Simulation summary

| Formula | Method | Remark | Open-shell broken-symmetry singlet energy relative to the triplet [kJ mol⁻¹] |
|---|---|---|---|
| gaseous Bi(NMe2) | ωB97M-V//PBE0-D3(BJ) | a ground state's spin is unsure | 9.9 |
| gaseous MoHI3 | PBE0-D3(BJ) | - | 35.5 |
| gaseous WHF3 | ωB97M(2)//PBE0-D3(BJ) | - | 35.5 |
| gaseous WCl4 | ωB97M-V//PBE0-D3(BJ) | - | 29.8 |
| gaseous PtF4 | ωB97M(2)//PBE0-D3(BJ) | spin-orbit coupling is treated only roughly | 22.5 |
| gaseous ZrH2 | PBE0-D3(BJ) | a ground state's spin is unsure | 15.0 |
| gaseous [WF5]2 | PBE0-D3(BJ) | a ground state's spin is unsure | 0.7 |
| gaseous CrF4 | ωB97M-V//PBE0-D3(BJ) | - | 59.1 |